1. surface reaction CCHCHCHC_ads → CCHCHCC_ads + H_ads on single-crystal Cu(111): rev-vdW-DF2 (remark: not checked against measurements) reaction energy (each species adsorbed separately) 0.65 eV
2. surface reaction SiHF_ads → SiH_ads + F_ads on single-crystal Mo(110): r2SCAN+rVV10//rev-vdW-DF2 (remark: the same calculation in rev-vdW-DF2 missed its lab check) activation barrier from the adsorbed reactant 1.02 eV
3. clean Ru(0001), (tert-butylimido)tris(dimethylamido)tantalum adsorbed on a full inhibitor layer of (dimethylamino)trimethylsilane (bound by SiMe3(NMe2) → SiC5H14N* + ½ H2; 1.9 per nm²), less one molecule per cell,, A = 1.57 nm², P = 10 Pa: transition-state theory on r2SCAN+rVV10 (remark: not checked against measurements; with estimated vibrations) log10 of the equilibrium fractional coverage by the intact molecule, ignoring reactions (250 °C) 0.0
4. Ca–Fe pair (neutral atoms, isolated), lowest electronic state found, relative to the separated-atom limit: scalar-relativistic PBE0 (remark: not checked against measurements) interaction energy (0.2 Å apart) 9799.9 eV, interaction energy (0.25 Å apart) 6092.3 eV, interaction energy (0.3 Å apart) 3926.5 eV, interaction energy (0.35 Å apart) 2626.2 eV, interaction energy (0.4 Å apart) 1830.3 eV, interaction energy (0.45 Å apart) 1327.0 eV
5. fluorinated monoclinic HfO2(-111) with a surface F density of 18.3 × 10¹⁴ cm⁻², C atom (bonded to 3 H and N; one of 4 alike) of intact adsorbed SiMe2(NMe2)2, at a coverage of 0.76/nm²: PBEsol ΔSCF on r2SCAN+rVV10 geometries (remark: its lab check passed, but had no case like this; the surface is metastable, as it has a lower form; a bond of the surface opens) core-level C 1s binding energy (from the vacuum level of the adsorbate-free surface, calibrated to one measured line) 292.79 eV
6. initially bare Si0.5Ge0.5(100), with buckled dimers (p(2×2)), after adsorbing 13.1 F per nm², reaction HF(g) → F(surface) + 1/2 H2(g), 1.23 nm^2 surface supercell: RPBE//r2SCAN+rVV10 (remark: r2SCAN+rVV10 missed its lab check on metals; a rebuilt layer, which a real surface needn't reach; one random arrangement of the alloy) mean reaction energy (from zero up to this coverage) -1.22 eV
7. AlClI2/Al3Ta(110) (Al-terminated): rev-vdW-DF2 shortest bond from adsorbate Al to surface Ta 2.69 Å, shortest bond from adsorbate Al to surface Al 2.89 Å, shortest bond from adsorbate Cl to surface Al 2.42 Å, shortest bond from adsorbate I to surface Al 2.90 Å, Al-Cl bond length within the adsorbate 2.33 Å, longest Al-I bond length within the adsorbate 2.70 Å
8. clean Ir(111), Co atom (bonded to 5 C, and to 3 Ir of the surface) of intact adsorbed CoCp2, at a coverage of 0.98/nm²: PBEsol ΔSCF on r2SCAN+rVV10 geometries (remark: its lab check passed, but had no case like this; partly dissociated, with a bond stretched by over 18%; its calibration, in a metal, may not carry over; less sure for a transition metal in a compound) core-level Co 2p3/2 binding energy (from the Fermi level, calibrated to one measured line) 778.57 eV
9. the aqueous cleavage of the Si-O bond of Si(SiH3)3-OH (a cluster model of silicon) by HF with H3O⁺, 3 further explicit waters, etchant at 1 mol/L, its parts already together, direct path with no adduct: LC-ωPBE-D3(BJ)/SMD//B3LYP-D4 (remark: this method missed its lab check; the change with temperature is unreliable) log10 of the Eyring rate per bond in s⁻¹ (80 °C, 1 mol/L of preassociated etchant) 4.3
10. the reaction C2H2* → 2 CH* on Rh(111): harmonic transition-state theory on rev-vdW-DF2 (remark: this method missed its lab check on barriers) log10 of the forward rate constant in s⁻¹ (200 °C) 6.0, log10 of the forward rate constant in s⁻¹ (300 °C) 7.1, log10 of the forward rate constant in s⁻¹ (400 °C) 8.0, log10 of the backward rate constant in s⁻¹ (300 °C, per site at unit coverages) 2.8, log10 of the reaction probability per collision from the gas (300 °C) 0.0
11. Si(100)-(2×1):Cl with one Cl on each dimer atom, etch step (*Ge)2(*SiCl)SiCl → the surface without it + SiCl2(g) (SiCl2 leaving, with its neighbour's Cl; Ge in place of two of the site's Si neighbours), 1.18 nm^2 surface supercell: transition-state theory on r2SCAN+rVV10 (remark: this method missed its lab check on barriers; for the first to leave a perfect terrace; the products lie above the transition state; the saddle may be that of another motion) log10 of the rate constant of crossing the barrier in s⁻¹ (25 °C) -64.2, log10 of the rate constant of crossing the barrier in s⁻¹ (250 °C) -30.0, log10 of the rate constant of crossing the barrier in s⁻¹ (600 °C) -11.8
12. cubic MgO (110) slab model (rock salt, Fm-3m, 7 cation layers, no substrate), without adsorbed species: HSE06 on r2SCAN+rVV10 geometries (remark: this method missed its lab check; the k-mesh can miss a band edge) ionisation energy (from the bulk band edge, mean of both faces) 6.46 eV